DFT results

At the rev-vdW-DF2 level, BiGaO₃ in P4mm shows a volume of 13 Å³ per atom.

According to HSE06@PBE, SrAlGeH in P3m1 has a calculated smallest direct gap of 1.756 eV.

At the DFT-PBEsol level, Ag₂TiSe₃ in Cmc2₁ (remark: doubtful: the gap is so narrow that the bands may be inverted) shows a hole mass (harmonic mean over directions) of 0.374 m_e.

According to DFT-PBEsol, AuCd₂SnBi in P3m1 has a reflectance at 589 nm of 83.24 %, a refractive index at 589 nm of 1.373, an extinction coefficient at 589 nm of 5.210, a refractive index at 193 nm of 0.590 and an extinction coefficient at 193 nm of 1.694.